[EAM (force field)] NiAl2 in C2/m: volume per atom = 13.3 A^3/atom
[MACE-MPA-0 (machine-learned potential)] Zr5Fe4Rh in #123: volume per atom = 16.4 A^3/atom
[Stillinger-Weber (force field)] ordered Cd0.25Zn0.5Hg0.25Se0.75Te0.25 in #8: volume per atom = 26.7 A^3/atom
[SevenNet-l3i5 (machine-learned potential)] V4Fe4Ir5 in #87: volume per atom = 13.0 A^3/atom
[hybrid DFT (HSE06)] ordered ScAs0.375P0.125Sb0.5 in #139: volume per atom = 22.7 A^3/atom
[r²SCAN+D3(BJ)] Hf2TiTe9 in #2: volume per atom = 28.4 A^3/atom
[hybrid DFT (HSE06)] Nb2WSi6 in C222: volume per atom = 14.0 A^3/atom
[r²SCAN+rVV10] Cs2MgI4 in #139: volume per atom = 45.1 A^3/atom